CFC(O)O adsorbed on Ir(100) by optB88-vdW//rev-vdW-DF2 (remark: the same calculation in rev-vdW-DF2 missed its lab check) => formation energy (against H2O(g), CH4(g), HF(g) and H2(g)) 2.92 eV